First-principles data

With HSE06@PBE, we obtain for the (11-20) surface of InGaAlP3 in P3m1 (6.0 Å film) an E_vac − E_VBM of 5.93 eV.